Calculated properties

an N vacancy with added O near the interface of Si3N4 on the polar faces of GaN (3.9 Å into the GaN from interface 1, the Ga face, (0001), of GaN against Si3N4) was studied in HISS (remark: one site in one model; shallow levels aren't counted), where its q (E_VBM ≤ EF ≤ E_CBM, GaN) equals 1 e.
Within HSE06 on r²SCAN geometries, an O atom (bonded to 2 In and 2 Zn; 3.89 Å from the defect) at an O vacancy holding two H (charge +2; as one H on metal and a hydroxyl; the missing O was bonded to 1 In and 3 Zn; nearest metals Zn at 1.7 Å, In at 1.9 Å, Zn at 2.2 Å, Zn at 2.7 Å and In at 3.3 Å) in amorphous In-Zn-O with In:Zn = 1:2 (remark: such values missed their lab check; a learned potential made the glass) is found to have an oxygen-17 quadrupolar coupling C_Q of -3.20 MHz.
Co_6 cluster on the hydroxylated (-111) surface of monoclinic HfO2 with 2.3 nm⁻² terminal OH and 2.3 nm⁻² bridging OH (energetically best mounded or standing shape) was studied in r²SCAN+rVV10, where its closest Co···Co contact within the cluster equals 2.21 angstrom, its nearest-neighbor distance to a surface O atom equals 1.99 angstrom, its cluster net charge from Bader analysis equals 0.49 e, its total Hirshfeld spin moment of the cluster equals 12.1 Bohr magnetons and its metal–support adhesion energy of the whole cluster, with the free cluster held in its adsorbed shape (positive if bound) equals 5.32 eV.
Within r²SCAN+rVV10, the band of the Ge-H stretch of GeH bonded to three Ge (one mode per cell) beside the reacting site before the step GeH4(g) → GeH3* + H* (at two bonded surface atoms (bare Ge and bare Ge)) on H/Ge(110) (H-capped everywhere but the reacting site) (cell area 1.4 nm²) (remark: not checked against measurements) is found to have a surface-normal component of the infrared intensity per cell of 17 km/mol.
H2O2/HCl-mediated oxidation of the Ge-Ge bond of GeH(GeH3)2-GeH3 (cluster model for Ge) in water (+3 explicit H2O, [preassociated etchant] = 1 M, one-step oxidation) was studied in PBE0-D3(BJ)/SMD//B3LYP-D4 (remark: this method missed its lab check; the change with temperature is unreliable; ωB97M-V's barriers for Ge and SiGe are far above those from measured etch rates), where its common logarithm of the transition-state theory (TST) rate per bond per second with 1 molar pre-associated etchant at 80 °C equals -8.1.
Within LC-ωPBE-D3(BJ)/SMD//B3LYP-D4, water-induced In–O bond scission in aqueous InF2(H2O)-OIn(OH)2(H2O) (a molecular model of In2O3) (+3 explicit H2O, pure H2O, hydrolysis) (remark: this method missed its lab check; includes the metal's uptake of water; the metal may hold too few waters; forms with a further bridge, which can be much lower, were left out) is found to have a complexation free energy at 25 °C (reactant complex minus separated reactants) of -65.7 kJ/mol, a Gibbs energy of activation Δ‡G from separated reactants (indium–oxygen bond cleavage, T = 25 °C) of -23.9 kJ/mol and a free energy of the product complex with respect to the isolated reactants at 25 °C of -38.6 kJ/mol.
substitutional P on the Ir site in amorphous Ir45Ta55 (arithmetic mean over sites) was studied in r2SCAN (remark: not checked against measurements; a learned potential made the glass; only 1 site gave a value; sites were chosen for an easy hop of the host's atom), where its attractive interaction energy with a neighbouring Ir vacancy (negative if repulsive) equals 0.30 eV and its migration energy for exchange with a neighbouring Ir vacancy equals 0.11 eV.
gaseous IrH2Cl (name: chlorodihydridoiridium) was studied in binary-encounter-Bethe (BEB) theory on G0W0 levels//ωB97X-D3(BJ) (remark: not checked against measurements), where its σ_ion (total, electron impact, 70 eV) equals 11.6 Å², its σ_ion (total, electron impact, 100 eV) equals 11.1 Å², its σ_ion (total, electron impact, 200 eV) equals 8.69 Å², its σ_ion (total, electron impact, 500 eV) equals 5.06 Å² and its σ_ion (total, electron impact, 1000 eV) equals 3.06 Å².
Within r²SCAN+rVV10, the reaction Si-Si + HCl → Si-Cl + H-Si of one molecule with one Si-Si bond in amorphous hydrogenated silicon with 10 at.% hydrogen content (simulated as H12Si108) (at one representative 2.41 Å bond, attacked Si coordinated to 4 Si, leaving Si coordinated to 4 Si at 90°, 107° and 118° to that bond) (remark: barely checked against measurements; a learned potential made the glass; other bonds change too; probably about 0.2 eV too low, to judge by coupled cluster on molecules; the highest of 2 saddles) is found to have an activation energy relative to the molecule's lowest-energy state next to the bond of 0.20 eV.
An O atom (bonded to 2 Si at 1.61 to 1.63 Å with an angle of 159°; 2.3 Å from the defect's centre; 0.1 Å into the Si0.75Ge0.25 from the Si0.75Ge0.25/SiO2 interface at the channel's lower face) at a Si dangling bond (backed by two Ge and one O) with added S (charge 0; spin moment 1 μB; 0.8 Å into the amorphous SiO2 from the Si0.75Ge0.25/SiO2 interface at the channel's lower face) in a stack of HfO2/SiO2/Si0.75Ge0.25(001) (channel strained to Si) was studied in PBEsol ΔSCF on HSE06 geometries (remark: atoms' shifts narrowly missed their lab check; one small model of the interface; the alloy is an ordered stand-in; includes this model's interface dipole), where its initial-state part of the O 1s shift relative to the mean line inside the amorphous SiO2 on the channel's upper face without the defect equals -0.42 eV and its relaxation (final-state) component of the O 1s BE shift with respect to the mean line in the undefected amorphous SiO2 on the channel's upper face equals -1.27 eV.
Within HSE06-D3(BJ)//r²SCAN+rVV10, the ligand transfer F* + B(CH3)3 → CH3* + BF(CH3)2, which hands CH3 to a top Al atom (originally bonded to 6 F) on α-AlF3(01-12) at its sixfold site (1.92 nm² cell) (remark: not checked against measurements) is found to have a pre-reaction adsorption energy, negative for a bound state of -0.63 eV, a ΔE (separated reactants → separated products) of 0.45 eV, an energy of the adsorbed products relative to the separated reactants, before desorption of -0.71 eV and an energy change on desorption of the gaseous product of 1.16 eV.
Within rev-vdW-DF2, the band of the bend of NH bonded to two Si (one mode per cell) at the reacting site after the step N-H* + SiMe3(NMe2) → N-SiMe3* + HNMe2 on β-Si3N4(10-10) with 4.5 NH2 and 4.5 NH per nm² (1.3 nm² cell) (remark: not checked against measurements; the product may have lower forms) is found to have a surface-normal component of the infrared intensity per cell of 46 km/mol.
Within HISS, an O vacancy near the interface in HfO2/SiO2/Si(110) (1.9 Å into the amorphous SiO2 from interface 1, the upper (110) face of Si against SiO2, at a site bonded to 2 Si, Fermi level at the VBM of Si, against O2 molecules) (remark: one site in one model; a nearby site is lower; a lower state of another sort isn't counted; not checked against measurements) is found to have an E_form(q = +1) of 5.87 eV.
The Al-F pair (Al_{Si}–F_{O}) in zircon-type ZrSiO4 (charge -1, spin 1/2, about Cs symmetry, nucleus: O with 1 Si at 1.61 Å and 2 Zr at 2.19 to 2.21 Å, 2.21 Å from the atom with the most spin, mean of 2 alike) was studied in r²SCAN on HSE06 geometries (remark: in a test radical the isotropic part was over 25% off the all-electron value), where its isotropic ¹⁷O HFCC equals 1.97 MHz and its ¹⁷O dipolar hyperfine coupling T (A∥ = a_iso + 2T) equals -1.09 MHz.
An O atom (bonded to 1 In and 2 Ga at 1.82 to 2.12 Å) in amorphous In-Ga-O with In:Ga = 1:2 (pristine structure from quench run 3) was studied in LAK on r²SCAN geometries (remark: such values missed their lab check; a learned potential made the glass), where its oxygen-17 quadrupolar coupling C_Q equals 3.76 MHz.
Within r²SCAN+rVV10//rev-vdW-DF2, the reaction MoCp2Cl2* → Mo(cyclo[CCHCHCHCH])CpCl2* + H* on Mo(110) precovered with 14.3 Al per nm² (surface cell area 1.75 nm²) (remark: the same calculation in rev-vdW-DF2 missed its lab check on clean surfaces' barriers) is found to have a reaction barrier measured from the adsorbed reactant of 0.44 eV and a TS energy vs. gas-phase reactant of -1.29 eV.
The band of the bend of OH bonded to Hf and Si (one mode per cell) at the reacting site after the step Hf-O-H* + SiH(NMe2)3 → Hf-O-SiH(NMe2)2* + HNMe2 (earlier: HfCl4 binds at O-H and loses Cl as HCl, then H2O replaces the grafted group's Cl with OH, releasing HCl (three times)) on (101)-oriented alpha-cristobalite SiO2 with 4.9 Q3 Si-OH surface sites per nm² (cell area 1.6 nm²) was studied in rev-vdW-DF2 (remark: not checked against measurements; the product may have lower forms), where its surface-normal component of the infrared intensity per cell equals 0.0 km/mol.
Within r²SCAN+rVV10//rev-vdW-DF2, solid Fe(hfac)2 (molecular crystal, space group C2/c, 4 formula units per primitive cell, an ordered model of a disordered crystal) (remark: the same calculation in rev-vdW-DF2 missed its lab check on differences between like compounds) is found to have a magnitude of the static lattice energy (vibrations neglected) of 137.2 kJ/mol and a heat of sublimation at 298 K (approximated as static energy − 2RT) of 132.3 kJ/mol.
Within r2SCAN, the C-vacancy pair (C_{S}–v_{S}) in 2H-WS2 (2H polytype, at the measured lattice, charge -1, Cs but nearly C3v symmetry, local vibrational mode: the 2nd highest of 3, mainly a stretch of W-C) is found to have a vibrational frequency in the harmonic approximation of 771 cm⁻¹ and a harmonic LVM frequency (defect carbon as ¹³C instead of ¹²C) of 742 cm⁻¹.
Within ωB97X-D3(BJ), the gas-phase protolysis WO(NH2)2Cl2 + NH3 → WO(NH2)3Cl + HCl is found to have an entropy of activation at 298 K and 1 bar (singlet pathway, from separated reactants) of -147.9 J/(mol K) and a ΔE_ZPE (singlet TS minus separated reactants) of -5.9 kJ/mol.
an adsorbed manganese cluster of 4 atoms on the clean W-terminated WC(0001) surface (minimum-energy configuration found, non-reacted with the surface) was studied in RPBE (remark: the same calculation in r2SCAN+rVV10 missed its lab check), where its island binding energy per atom with respect to well-separated adatoms (> 0 if bound) equals 0.31 eV, its detachment energy of one atom to an isolated adatom equals 0.26 eV, its mean adsorption energy per atom relative to free atoms (positive = exothermic) equals 2.87 eV and its fragmentation energy into adsorbed clusters of 2 and 2 atoms equals 0.87 eV.
Within HSE06, the Ti-C pair (Ti_{Si}–C_{i}) in 4H-SiC (4H polytype, charge -1, spin 1/2, on the quasi-cubic site of Si, about Cs symmetry, nucleus: Ti with 5 C at 1.91 to 2.09 Å, part of the defect, 1.91 Å from the atom with the most spin) (remark: transition-metal guests' couplings missed their lab check; much of the isotropic part may be the PAW potential's error; the orbital term is left out, and may be large) is found to have an A_iso(⁴⁷Ti) of 7.01 MHz.
Within r2SCAN, an O atom (bonded to 1 In, 1 Ga and 2 Zn; 3.51 Å from the defect) at an O vacancy (charge 0; the missing O was bonded to 2 In and 2 Zn; nearest metals Zn at 1.8 Å, In at 1.9 Å, Zn at 2.1 Å, In at 2.4 Å and Ga at 3.4 Å) in In-Ga-Zn oxide (amorphous, 4:2:3 metal atomic ratio) (remark: not checked against measurements; a learned potential made the glass; with the core hole its sign may differ) is found to have an initial-state contribution to the O 1s binding energy shift from the average over O atoms in the defect-free film of -0.01 eV and an initial-state oxygen 1s core-electron binding energy minus that of the same atom without the defect of 0.01 eV.
Within r²SCAN + Kubo-Greenwood on PBEsol geometries, the amorphous phase of VSi2 (quenched melt, moments initialised ferromagnetically, frozen lattice, total from two parallel spin currents) (remark: the same calculation in PBEsol missed its lab check on glasses; spin mixing could raise it; such Si-rich glasses come out far too low; some moments ended antiparallel, which may not be the lowest order; not fully relaxed; this functional tends to overestimate metals' moments; a learned potential made the glass) is found to have a ρ_res of 221 micro-ohm cm.